Compound  Space group  Method  Volume per atom [Å³/atom]
BaCu6SiP  P4mm  r²SCAN+rVV10  16
Li5CuSbAs  Pmma  r²SCAN+rVV10  17
K2ZrP2  Ibam  PBE  33
K2NiBr6  P4/mnc  r²SCAN+rVV10  28
LaMg5P4  P-3m1  r2SCAN  21
CsTl2SbF6  R3  r²SCAN+rVV10  20
TaBr2F2  Cmce  r²SCAN+rVV10  24
Ba(OH)2·H2O  Cm  r²SCAN+rVV10  10